{"formula": "vapor-phase NH3 addition to OsO4 producing OsO2(NH2O)(OH)", "xc": "PW6B95-D3(BJ)//ωB97X-D3(BJ)", "remark": "not checked against measurements", "reaction enthalpy at 298 K [kJ/mol]": 81.7}